First-principles data

With DD-RSH-CAM, we obtain for substitutional As on the Si site in 4H-CSi (on the 2a site with 4 C neighbours at a mean 1.88 Å) (remark: this method missed its lab check) a most positive stable charge of 1 e and a lowest stable net charge of 0.00 e.